When CuMnBr6 (C2/m) is calculated with GAM, the density of states within about 0.4 eV of the Fermi level is 0.800 states/eV per atom, the spin polarisation near the Fermi level is 39.95 % and the largest spin moment on one atom is 3.534 μB.
We ran r2SCAN-L on Ni$_{3}$Sn$_{2}$ (C2/m) and found that its density of states within about 0.4 eV of the Fermi level is 0.559 states/eV per atom.
We ran r²SCAN on In$_{6}$GaN$_{2}$As$_{5}$ (R3m) and found that its density of states within about 0.4 eV of the Fermi level is 0.096 states/eV per atom.
When Ca$_{4}$CdCu$_{3}$O$_{8}$ (I4/mmm) is calculated with AM05, the density of states within about 0.4 eV of the Fermi level is 0.146 states/eV per atom.
We ran r²SCAN on Pd$_{6}$Bi$_{5}$AsSb$_{2}$ (P1) (widely separated impurity pair) and found that its density of states within about 0.4 eV of the Fermi level is 0.444 states/eV per atom.
We ran LDA on a phosphorus atom occupying a tellurium lattice site (next to 1 Ag and 3 Pt) in Pt$_{3}$Ag$_{3}$Te$_{8}$ (R-3m) (1 out of 16) and found that its density of states within about 0.4 eV of the Fermi level is 0.531 states/eV per atom.
We ran r²SCAN on a neutral Ru-on-Cu antisite in RuCo2Cu (P4/mmm) (32-atom cell) (remark: doubtful) and found that its density of states within about 0.4 eV of the Fermi level is 0.666 states/eV per atom, its spin polarisation near the Fermi level is -17.29 %, its net spin moment of the cell is 41.99 μB and its largest spin moment on one atom is 2.000 μB.
When a neutral nitrogen-site vacancy (next to 4 Nb and 2 Ti) in Ti$_{2}$NbCN$_{2}$ (I4mm) (supercell size: 54 atoms) is calculated with PBEsol, the density of states within about 0.4 eV of the Fermi level is 0.365 states/eV per atom.
When FeCo$_{3}$B$_{4}$ (Pm) is calculated with PBEsol, the density of states within about 0.4 eV of the Fermi level is 0.658 states/eV per atom, the spin polarisation near the Fermi level is -27.05 %, the shear modulus (Hill average) is 157.0 GPa, the Young's modulus (Hill average) is 405.6 GPa, the largest spin moment on one atom is 0.837 μB and the Poisson's ratio (Hill average) is 0.292.
When Hg substituting for Ga (4-fold site) in Ca2TaIr4Ga3 (C222) (1 in 9) is calculated with vdW-DF2, the density of states within about 0.4 eV of the Fermi level is 0.554 states/eV per atom.
When V substituting for Ti in Ba2TiFeO6 (Fm-3m) (1 in 4) is calculated with GAM, the density of states within about 0.4 eV of the Fermi level is 0.252 states/eV per atom, the spin polarisation near the Fermi level is 40.71 %, the net spin moment of the cell is 17 μB and the largest spin moment on one atom is 3.696 μB.
We ran OFR2 on Ca$_{2}$Ir$_{2}$GeSi (P4mm) and found that its density of states within about 0.4 eV of the Fermi level is 0.473 states/eV per atom.
We ran SG4 on NbWCo$_{3}$Ni$_{3}$ (Amm2) and found that its density of states within about 0.4 eV of the Fermi level is 0.721 states/eV per atom.
When fluorite-type PtAl2 (Fm-3m) is calculated with vdW-DF-C09, the density of states within about 0.4 eV of the Fermi level is 0.385 states/eV per atom.
We ran optB88-vdW on Mg$_{9}$LaY$_{2}$ (C2/m) and found that its density of states within about 0.4 eV of the Fermi level is 0.846 states/eV per atom.
We ran r²SCAN on a neutral zinc-site vacancy (5-fold site) in Ba$_{2}$CuZn$_{3}$Sn$_{4}$ (P-4m2) (supercell size: 30 atoms) (remark: doubtful) and found that its density of states within about 0.4 eV of the Fermi level is 0.352 states/eV per atom.
When Pt substituting for Au in δ-AuSn (P63/mmc) (1 in 16) is calculated with PBEsol, the density of states within about 0.4 eV of the Fermi level is 0.340 states/eV per atom.
When a neutral silver-site vacancy (site 3 of 7) in AuAg$_{14}$Zn (Amm2) (supercell size: 32 atoms) is calculated with HSE06, the density of states within about 0.4 eV of the Fermi level is 0.206 states/eV per atom.
When La4Co2Zn2Cd (P2/m) is calculated with PBEsol, the density of states within about 0.4 eV of the Fermi level is 0.896 states/eV per atom.
We ran MS1 on Zr$_{4}$CuC$_{2}$ (Cmcm) and found that its density of states within about 0.4 eV of the Fermi level is 0.597 states/eV per atom.
When Cl substituting for P in SrScP (P4/nmm) (1 in 8) is calculated with TM, the density of states within about 0.4 eV of the Fermi level is 0.871 states/eV per atom.
When a neutral O interstitial in CrMn2Pt (P4/mmm) (32-atom cell) is calculated with PBEsol (remark: doubtful), the density of states within about 0.4 eV of the Fermi level is 0.866 states/eV per atom, the spin polarisation near the Fermi level is -19.93 %, the net spin moment of the cell is 13.85 μB and the largest spin moment on one atom is 1.984 μB.
We ran SOGGA11 on a substitutional silver impurity in hexagonal close-packed ruthenium (dopant: Ag, 2.78%) and found that its density of states within about 0.4 eV of the Fermi level is 0.802 states/eV per atom.
When Hf substituting for La in Mg6La2Si3 (P31m) (1 in 12) is calculated with rSCAN, the density of states within about 0.4 eV of the Fermi level is 0.218 states/eV per atom.